Simulation summary

At the PBEsol level, cubic gallium(III) arsenide (110) (16.3 Å film) shows a calculated lowest direct bandgap of 0.862 eV. Experimentally, bulk GaAs (sphalerite, F-43m) has a band gap of 1.42 eV (298 K). At the PBEsol level, a neutral iridium antisite on the tungsten site (Ir_W) (site 2 of 2) in W₂RuIrO₈ (Cmm2, #35) (24-atom cell, from the pure elements) shows an energy of formation of 3.45 eV. At the AM05 level, a substitutional gallium impurity at the lead site (Ga_Pb) in TaPbS₂ (P6₃/mmc, #194) (25% Ga) shows a density of states within about 0.4 eV of the Fermi energy of 0.338 states/eV per atom. According to LDA (VWN), a substitutional cadmium impurity at the lithium site (Cd_Li) in LiPt₂ (Fd-3m, #227) (1 in 8) has a density of states within about 0.4 eV of the Fermi energy of 0.394 states/eV per atom.